HSE run on Ti4WCu3 in P4/mmm, tetragonal (remark: doubtful) finished: formation energy from the elements = 0.0 eV/atom
MACE-MPA-0 (machine-learned potential) run on Mg3RuGa3Ge2 in P-62m finished: formation energy from the elements = -0.2 eV/atom